{"formula": "KNaLaTaO5", "sg": "P4/nmm", "case": "(111) surface", "xc": "r2SCAN", "surface energy [J/m2]": 0.72}
{"formula": "rhombohedral Ag3SnTe3", "sg": "R-3, no. 148", "xc": "r2SCAN", "bulk modulus [GPa]": 12}
{"formula": "tetragonal AgIn5Se4S4", "sg": "P-42m, no. 111", "xc": "DD-r2SCANH with spin-orbit coupling", "calculated band gap [eV]": 1.49}
{"formula": "Mg2Ga2Te2S3", "sg": "P-3m1", "xc": "r2SCAN's bands fitted to HSE06's (with spin-orbit coupling)", "band gap of the bands used, in HSE06 with spin-orbit coupling [eV]": 1.99}
{"formula": "Gd3SbO3", "sg": "C2/m", "xc": "Meep, on r2SCAN with the gap of HSE06", "wire-grid extinction ratio at 193 nm [dB]": 26.7, "wire-grid transmittance at 193 nm [%]": 28}
{"formula": "tetragonal MnCoSi4", "sg": "I4/m, no. 87", "case": "gap: HSE06", "xc": "an index that was given by hand", "remark": "with an index that was given by hand", "mask's difference in best focus between two pitches [nm]": 12.8, "thickness for an optical density of 3 at 193 nm [nm]": 34, "contrast of the mask's dense lines [%]": 90.4, "film's refractive index n at 193 nm": 1.13, "film's extinction coefficient k at 193 nm": 3.18}
{"formula": "cubic TbOsGa3", "sg": "Pm-3m, no. 221", "xc": "r2SCAN", "remark": "4f moments left out", "net moment [μB/atom]": 0.00}
{"formula": "Sc2SnP", "sg": "R-3m", "xc": "r2SCAN", "net moment [μB/atom]": 0.00}
{"formula": "Ti3Sn7O20", "sg": "Cmmm", "xc": "r2SCAN", "shear modulus [GPa]": 104, "Young's modulus [GPa]": 268}
{"formula": "monoclinic NbW4", "sg": "C2/m, no. 12", "case": "(001) facet", "xc": "r2SCAN", "surface energy [J/m2]": 3.61}
{"formula": "tetragonal VMo2O6", "sg": "P42/mnm, no. 136", "xc": "HSE06", "narrowing of the HSE06 gap on aligning the spins [eV]": 0.32, "HSE06 gap with parallel spins [eV]": 0.00}
{"formula": "hexagonal LiI", "sg": "P63mc, no. 186", "xc": "r2SCAN+rVV10", "net moment [μB/atom]": 0.00}
{"formula": "Sc5GeS5", "sg": "C2/m", "xc": "PBEsol", "phonon-limited resistivity at 300 K [μΩ cm]": 24.8}
{"formula": "rhombohedral Ca2Zn17", "sg": "R-3m, no. 166", "xc": "r2SCAN", "net moment [μB/atom]": 0.00}
{"formula": "tetragonal Al2MoO6", "sg": "P42/mnm, no. 136", "case": "(110) facet", "xc": "r2SCAN", "ionization energy [eV]": 7.49}
{"formula": "tetragonal MnPtO4", "sg": "I41md, no. 109", "xc": "r2SCAN", "net moment [μB/atom]": 0.00}
{"formula": "ilmenite CdTiO3", "sg": "R-3, no. 148", "xc": "r2SCAN with the gap of HSE06, with independent particles", "film's extinction coefficient k at 532 nm": 0.00, "film's refractive index n at 532 nm": 2.26}
{"formula": "tetragonal Ta2Mn", "sg": "I4/mmm, no. 139", "xc": "r2SCAN", "energy of formation [eV/atom]": -0.07}
{"formula": "orthorhombic KBa2O", "sg": "Cmme, no. 67", "case": "(001) facet", "xc": "r2SCAN+rVV10", "surface energy [J/m2]": 0.21}
{"formula": "orthorhombic Ag3PSe4", "sg": "Pmn21, no. 31", "case": "(120) facet", "xc": "r2SCAN+rVV10", "remark": "perhaps lowered by a distortion", "surface energy [J/m2]": 0.33}
{"formula": "hexagonal ScPd2Al3", "sg": "P6/mmm, no. 191", "xc": "r2SCAN", "bulk modulus [GPa]": 128}
{"formula": "trigonal LaBiMn4O12", "sg": "P-31m, no. 162", "case": "temperature: 300", "xc": "r2SCAN+U", "remark": "without scattering by spins", "lattice thermal conductivity in its best direction at 300 K by the Boltzmann equation in r2SCAN+U [W/(m K)]": 9.99, "mean lattice thermal conductivity with one isotope of each element at 300 K by the Boltzmann equation in r2SCAN+U [W/(m K)]": 8.29, "lattice thermal conductivity along a at 300 K by the Boltzmann equation in r2SCAN+U [W/(m K)]": 9.99, "lattice thermal conductivity along b at 300 K by the Boltzmann equation in r2SCAN+U [W/(m K)]": 9.99, "lattice thermal conductivity along c at 300 K by the Boltzmann equation in r2SCAN+U [W/(m K)]": 4.86}
{"formula": "AgGaGeSe4", "sg": "I-4", "xc": "r2SCANh, of the electrons alone, at long wavelengths", "birefringence": 0.008, "refractive index": 2.633}
{"formula": "BaAu2In", "sg": "Pnma", "xc": "r2SCAN", "calculated band gap [eV]": 0.00}